Simulation summary

bare (100) face of TiN, reaction [C2H2N3]* + Mo(CO)6 → [C2H2N3]Mo(CO)5* + CO at a full inhibitor layer of 1,2,4-triazole (bound by triazole → C2H2N3* + ½ H2; 5.6 per nm²), less one molecule per cell,, 1.78 nm² of surface per supercell by optB88-vdW//r²SCAN+rVV10 (remark: not checked against measurements) → reaction energy with the products still adsorbed, referenced to the separated reactants -0.30 eV, net reaction energy with reactants and products at infinite separation -0.08 eV
amorphous HfO2 with 6.7 OH per nm², reaction O-H* + HfCl4 → O-HfCl3* + HCl at a full inhibitor layer of imidazole (bound by imidazole + OH* → C3H3N2* + H2O; 3.3 per nm²), 1.19 nm² cell by HSE06-D3(BJ)//r²SCAN+rVV10 (remark: not checked against measurements; one patch of a glass that a learned potential made) → reaction energy with the products still adsorbed, referenced to the separated reactants -1.43 eV
amorphous SiO2 with 4.1 × 10¹⁴ F atoms/cm², reaction MoOCl4 → MoOCl3* + Cl*, 1.45 nm² of surface per supercell by ωB97M-V//r²SCAN+rVV10 (remark: not checked against measurements; one patch of a glass that a learned potential made; the slab has a lower form) → reaction energy with the products still adsorbed, referenced to the separated reactants -1.02 eV
clean Ru(0001) surface, reaction Ru(tmm)(CO)3 → C7H5O3Ru* + H* (by C-H scission; Ru(tmm)(CO)3 = tricarbonyl(trimethylenemethane)ruthenium) at a full inhibitor layer of (dimethylamino)dimethyl(octyl)silane (bound by SiMe2(nOct)(NMe2) → SiC12H28N* + ½ H2; 1.9 per nm²), less one molecule per cell,, 1.57 nm² of surface per supercell by optB88-vdW//r²SCAN+rVV10 (remark: not checked against measurements; the reference layer relaxed to a lower form) → reaction energy with the products still adsorbed, referenced to the separated reactants -1.07 eV
clean W(110) surface, reaction [C6H5N]H* + HfCl4 → [C6H5N]HfCl3* + HCl at a full inhibitor layer of aniline (bound by aniline → C6H6N* + ½ H2; 2.7 per nm²), less one molecule per cell,, 1.48 nm² of surface per supercell by r²SCAN+rVV10 (remark: not checked against measurements) → net reaction energy with reactants and products at infinite separation -0.94 eV
clean Cu(111) surface, reaction [C3H2N2]H* + Ru(EtCp)2 → [C3H2N2]Ru(EtCp)* + EtCpH (Ru(EtCp)2 = bis(ethylcyclopentadienyl)ruthenium) at a full inhibitor layer of imidazole (bound by imidazole → C3H3N2* + ½ H2; 6.1 per nm²), less one molecule per cell,, 1.48 nm² of surface per supercell by rev-vdW-DF2//r²SCAN+rVV10 (remark: not checked against measurements; a spectator ligand has slipped on or left its metal) → reaction energy with the products still adsorbed, referenced to the separated reactants 3.09 eV
amorphous MoO3 with 4.1 OH per nm² (a model of molybdenum's native oxide), carrying the product of Ru(PhEt)(Et-chd) → Ru(PhEt)* + Et-chd, reaction Ru(PhEt)* + H2 → Ru(H2)* + PhEt, 1.46 nm² of surface per supercell by r²SCAN+rVV10 (remark: not checked against measurements; a structure isn't fully relaxed; its electronic state is in doubt; one patch of a glass that a learned potential made; the precursor's own reaction is doubtful) → net reaction energy with reactants and products at infinite separation 1.29 eV
bare cubic-phase TaN(100) with a distortion, reaction Ru(EtCp)(NC4H4) → Ru(NC4H4)* + EtCp* (Ru(EtCp)(NC4H4) = (ethylcyclopentadienyl)(pyrrolyl)ruthenium), 1.54 nm² of surface per supercell by r²SCAN+rVV10 (remark: not checked against measurements; a structure isn't fully relaxed; the ideal slab's distortion is peculiar to this cell) → reaction energy with the products still adsorbed and the surface annealed, referenced to the separated reactants -2.77 eV
amorphous Al2O3 with 7.2 × 10¹⁴ F atoms/cm², reaction RuCp2 → Ru(C5H5)* + C5H5* (RuCp2 = bis(cyclopentadienyl)ruthenium), 1.11 nm² of surface per supercell by ωB97M-V//r²SCAN+rVV10 (remark: not checked against measurements; a structure isn't fully relaxed; one patch of a glass that a learned potential made; the slab has a lower form) → reaction energy with the products still adsorbed, referenced to the separated reactants 1.74 eV
amorphous Ta2O5 with an OH density of 4.7 nm⁻², functionalized through Ru(chd)(CO)3 → Ru(chd)(CO)2* + CO, chd = cyclohexadiene, reaction Ru(chd)(CO)2* + H2 → RuH(CO)2(chd·H)* (and then RuC8H10O2 leaves to the gas), 1.27 nm² of surface per supercell by optB88-vdW//r²SCAN+rVV10 (remark: not checked against measurements; one patch of a glass that a learned potential made; the precursor's own reaction is doubtful; the slab has a lower form) → reaction energy with the products still adsorbed, referenced to the separated reactants -0.36 eV, net reaction energy with reactants and products at infinite separation 0.90 eV, energy cost of desorbing the volatile by-product 1.27 eV
Cl-covered Si0.5Ge0.5(100)-(2×1) in which both atoms of every dimer carry one Cl each, reaction Cl* + Si3H8 → SiH3* + SiH2(SiH3)Cl, 1.22 nm² of surface per supercell by optB88-vdW//r²SCAN+rVV10 (remark: not checked against measurements; one random arrangement of the alloy) → reaction energy with the products still adsorbed, referenced to the separated reactants -0.89 eV, net reaction energy with reactants and products at infinite separation -0.63 eV, energy cost of desorbing the volatile by-product 0.26 eV
β-Si3N4(0001) with 6.0 Si-H and 6.0 NH per nm², reaction N-H* + Hf(NMe2)4 → N-Hf(NMe2)3* + HNMe2 (Hf(NMe2)4 = tetrakis(dimethylamido)hafnium), 1.50 nm² cell by r²SCAN+rVV10 (remark: not checked against measurements; the gaseous product is hardly bound there) → reaction energy with the products still adsorbed, referenced to the separated reactants -0.01 eV